Computed values

SrCaZnBi2 [Cmc2_1] / r2SCAN+rVV10 / distance to the next valence band: 0.06 eV
Mg2CuIn3 [Cmcm] / r2SCAN / absorption of a small sphere in water (400 to 700 nm): 8.0 μm²/μm³ / absorption of a small sphere in water (700 to 1350 nm): 1.9 μm²/μm³
ScZrPt4Ga2 [P-6m2] / r2SCAN / absorption of a small sphere in water (400 to 700 nm): 13 μm²/μm³ / absorption of a small sphere in water (700 to 1350 nm): 6.9 μm²/μm³
Cr2MnGeN [I4/mcm] / r2SCAN (remark: metallic, and in good metals electrons carry most of the heat) / bulk over shear modulus: 1.74 / longitudinal sound speed: 5.59 km/s / transverse sound speed: 3.19 km/s / mean sound speed: 3.55 km/s / Debye temperature: 461 K / minimum lattice thermal conductivity: 1.3 W/(m K)
Sr2LaF8 [Immm] / r2SCAN / shear modulus: 35.2 GPa / Young's modulus: 91.2 GPa / Poisson ratio: 0.30 / density: 5.06 g/cm³ / hydrostatic bulk modulus: 73.7 GPa / universal anisotropy index: 0.97
YPt2ZnAl [I-4m2] / r2SCAN / shear modulus: 30.7 GPa / Young's modulus: 85.6 GPa / Poisson ratio: 0.39 / density: 10.4 g/cm³ / hydrostatic bulk modulus: 130 GPa / universal anisotropy index: 0.77
Cs3KIn2Br6 [C2/m] / r2SCAN+rVV10 / hole mass (along b): 1.5 m_e / hole mass (along c): 4.6 m_e
Y2Fe2CP2 [C2/m] / r2SCAN / elastic constant (C44): 86.7 GPa / elastic constant (C55): 59.0 GPa / elastic constant (C66): 63.2 GPa / elastic constant (C15): -17.2 GPa / elastic constant (C25): 10.0 GPa / elastic constant (C35): -36.6 GPa
LuICl2 [C2/m] / r2SCAN+rVV10 shifted to the HSE06 gap / onset of direct absorption at 1 per μm: 4.95 eV / computed onset above band gap: 0.31 eV / onset of direct absorption at 10 per μm: 5.02 eV / direct absorption at 589 nm: 0.00 per μm / efficiency of an ideal solar cell 0.5 μm thick by direct absorption: 0.0 %
Zr3Zn2Ga4 [C2/m] / r2SCAN / wavelength (dip in reflectance): 430 nm / reflectance (dip in reflectance): 45 %
KPbMnBr6 [P-31c] / r2SCAN+U+rVV10 / sizes of spin moments (with spin-orbit coupling, Pb): 0.16 μB / sizes of spin moments (with spin-orbit coupling, Mn): 4.55 μB / net spin moment (with spin-orbit coupling): 4.02 μB per formula unit
NH4BePO4 [Pna21] / r2SCAN / gap slope with pressure: 78.0 meV/GPa / computed gap slope with log volume: -5.33 eV / computed least direct gap slope with log volume: -5.33 eV / hydrostatic bulk modulus: 68.3 GPa
Pd3Au2Zn2 [R-3m] / r2SCAN / states at Fermi level with spin-orbit coupling: 0.29 per eV per atom
Tl2PuO2Cl4 [C2/m] / r2SCAN+rVV10 / mean electron effective mass: 20.00 electron masses
Dy2Co12P7 [P-6] / r2SCAN / formation energy: -0.74 eV per atom
C12H15ClO3S [C2] / r2SCAN+rVV10 / mean electron effective mass: 1.90 electron masses
CsTb2Ag3Se5 [Cmcm] / r2SCAN+rVV10 / field gradient Vzz (Cs): 6.16 ×10²¹ V/m² / field gradient's asymmetry (Cs): 0.06 / quadrupole coupling size (Cs): 0.511 MHz / highest NQR line (Cs): 0.109 MHz
Sc2ZrNiAg2Al3 [Amm2] / r2SCAN / colour CIELAB (L*): 76 / colour CIELAB (a*): 1 / colour CIELAB (b*): 0.00 / colour CIELAB (C*): 1
ZnV2Cl6 [C2/m] / r2SCAN+U+rVV10 / formation energy: -1.53 eV per atom
Ti4TaC5 [I4/m] / r2SCAN / interband ε2 (3 eV): 19 / interband ε2 (5 eV): 11
Sc4MgHf2 [R-3m] / r2SCAN / states at the Fermi level: 0.72 per eV per atom
Sc5Hf3 [Pmm2] / r2SCAN / elastic constant (C44): 43.5 GPa / elastic constant (C55): 38.9 GPa / elastic constant (C66): 43.6 GPa
HfZr2Ni2Pd2As4 [Pm] / r2SCAN / plasma frequency: 1.06 eV / rms Fermi velocity: 2.55 ×10⁵ m/s / resistivity times mean free path: 119 ×10⁻¹⁶ Ω m² / lowest plasma frequency: 0.86 eV / highest plasma frequency: 1.15 eV / resistivity times mean free path along best axis: 95.8 ×10⁻¹⁶ Ω m²
Pd13As2 [P-1] / r2SCAN / states at the Fermi level: 0.59 per eV per atom